Computed values

Task: estimate the r2SCAN+rVV10 result for ZrNbWO6(AsO4) in P2.
Answer: net magnetic moment 0.00 μB/atom